Calculated properties

r²SCAN predicts that Mg17RhZn11 (space group Cm) has a mean atomic volume of 18 Å³ per atom.
r²SCAN predicts that Sr2Cu3SnGe4 (space group P-4m2) has a calculated density of 6.46 g cm⁻³.